{"compound": "hexagonal Sc-V compound Sc2V", "space_group": "P-6m2, hexagonal", "system": "(11-20) surface, film 7.0 angstroms in thickness", "method": "PBEsol", "density of states within about 0.2 eV of the Fermi energy [states/eV per atom]": 1.227, "spin polarisation near the Fermi level [%]": -21.44, "maximum local spin moment [Bohr magnetons]": 2.059}
{"compound": "TaNbC2", "space_group": "R-3m", "system": "V substituting for Nb, 1 in 7", "method": "r2SCAN", "density of states within about 0.4 eV of the Fermi energy [states/eV per atom]": 0.324}